| Crystal | System | Theory | Remark | CQ(⁷³Ge) [MHz] | Site spin magnetisation (Voronoi-cell integration) [electrons] |
|---|---|---|---|---|---|
| α-quartz GeO2 | complex of P replacing Ge and Y replacing Ge, charge +1, spin 1/2, about C1 symmetry, nucleus: Ge with 4 O at 1.74 Å, 4.42 Å from the atom with the most spin | r2SCAN on HSE06 geometries | a lower, rearranged state exists | 7.39 | 0.000 |